Calculated properties

formula	case	theory	remark	result
a-InZnO (In:Zn = 1:1)	In atom (with a share of the trapped electrons; neighbours O at 2.09, 2.10, 2.14 and 2.19 Å; nearest metal In at 2.95 Å; 3.92 Å from the defect) at interstitial H (charge -1; as a hydroxyl; nearest metals In at 2.6 Å, In at 2.6 Å, Zn at 2.7 Å, In at 2.7 Å and In at 2.9 Å)	HSE06 on r²SCAN geometries	such values missed their lab check, which had only other elements; a learned potential made the glass; it may ionize in a larger cell; metals trap two of the electrons, and in HSE06 such forms are almost never as stable as charge +1	¹¹⁵In C_Q 277 MHz; electric-field-gradient (EFG) asymmetry η 0.78
amorphous In-Ga-Zn oxide (In:Ga:Zn = 5:1:3)	In atom (bonded to 5 O; 3.69 Å from the defect) at an O vacancy (charge +2; the missing O was bonded to 3 In and 1 Zn; nearest metals In at 2.3 Å, In at 2.3 Å, Zn at 2.6 Å, In at 2.6 Å and In at 3.7 Å)	LAK on r²SCAN geometries	such values missed their lab check, which had only other elements; a learned potential made the glass	¹¹⁵In C_Q -309 MHz
non-crystalline In2O3	In atom (bonded to 6 O; 3.82 Å from the defect) at an O vacancy holding one H (charge +1; as H on metal; the missing O was bonded to 3 In; nearest metals In at 2.1 Å, In at 2.3 Å, In at 3.1 Å, In at 3.7 Å and In at 3.9 Å)	LAK on r²SCAN geometries	such values missed their lab check, which had only other elements; a learned potential made the glass; includes a lasting rearrangement of the glass	¹¹⁵In C_Q -165 MHz
a-InGaZnO4 cooled at a rate of 270 × 10¹² K/s	In atom (bonded to 5 O; 3.93 Å from the defect) at an O vacancy (charge +2; the missing O was bonded to 2 In and 1 Zn; nearest metals Zn at 2.0 Å, In at 2.5 Å, In at 2.6 Å, Zn at 2.8 Å and Zn at 3.0 Å)	r2SCAN meta-GGA	such values missed their lab check, which had only other elements; a learned potential made the glass; includes a lasting rearrangement of the glass	¹¹⁵In C_Q -206 MHz; electric-field-gradient (EFG) asymmetry η 0.85
amorphous 2:2:1 indium-gallium-zinc oxide	In atom (bonded to 6 O at 2.09 to 2.30 Å), defect-free, quenched sample 8	HSE06 on r²SCAN geometries	such values missed their lab check, which had only other elements; a learned potential made the glass	¹¹⁵In C_Q -202 MHz
amorphous 5:1:6 indium-gallium-zinc oxide	In atom (bonded to 5 O at 2.08 to 2.22 Å), defect-free, quenched sample 2	LAK on r²SCAN geometries	such values missed their lab check, which had only other elements; a learned potential made the glass	¹¹⁵In C_Q -170 MHz
a-InGaO (In:Ga = 1:1)	In atom (bonded to 5 O at 2.06 to 2.27 Å), defect-free, quenched sample 4	r²SCAN with semicore states	such values missed their lab check, which had only other elements; a learned potential made the glass; the sign means little, as η is near 1	¹¹⁵In C_Q -141 MHz
amorphous In-Ga oxide (In:Ga = 3:1)	In atom (bonded to 6 O; 3.96 Å from the defect) at an O vacancy (charge +2; the missing O was bonded to 2 In and 1 Ga; nearest metals In at 2.1 Å, Ga at 2.4 Å, In at 2.8 Å, In at 3.1 Å and In at 3.5 Å)	HSE06 on r²SCAN geometries	such values missed their lab check, which had only other elements; a learned potential made the glass; includes a lasting rearrangement of the glass	¹¹⁵In C_Q -158 MHz
amorphous In-Zn oxide (In:Zn = 5:1)	In atom (bonded to 6 O at 2.17 to 2.29 Å), defect-free, quenched sample 2	HSE06 on r²SCAN geometries	such values missed their lab check, which had only other elements; a learned potential made the glass	¹¹⁵In C_Q -146 MHz
amorphous In-Zn oxide (In:Zn = 2:1)	In atom (bonded to 5 O and 1 H; to 5 O without the defect; 2.02 Å from the defect) at an O vacancy holding two H (charge 0; as two H on metals; the missing O was bonded to 4 In; nearest metals In at 2.1 Å, In at 2.2 Å, In at 2.7 Å, In at 3.0 Å and In at 3.5 Å)	HSE06 on r²SCAN geometries	such values missed their lab check, which had only other elements; a learned potential made the glass; the structure isn't a minimum in HSE06	¹¹⁵In C_Q -130 MHz
amorphous 1:2:1 indium-gallium-zinc oxide	In atom (with a share of the trapped electrons; neighbours O at 2.14, 2.17, 2.28, 2.37 and 2.40 Å; nearest metal In at 2.81 Å; 2.97 Å from the defect) at interstitial H (charge -1; as a hydroxyl; nearest metals Zn at 2.3 Å, Zn at 2.4 Å, Ga at 2.5 Å, In at 2.7 Å and In at 3.0 Å)	LAK on r²SCAN geometries	such values missed their lab check, which had only other elements; a learned potential made the glass; metals trap two of the electrons, and in HSE06 such forms are almost never as stable as charge +1	¹¹⁵In C_Q -274 MHz; electric-field-gradient (EFG) asymmetry η 0.68
amorphous 1:1:2 indium-gallium-zinc oxide	In atom (bonded to 5 O; 3.45 Å from the defect) at interstitial H (charge -1; as H on metal; nearest metals Ga at 1.6 Å, Zn at 1.9 Å, Zn at 2.3 Å, In at 3.0 Å and Zn at 3.2 Å)	LAK on r²SCAN geometries	such values missed their lab check, which had only other elements; a learned potential made the glass; usually not the lowest form at this charge; includes a lasting rearrangement of the glass	¹¹⁵In C_Q 200 MHz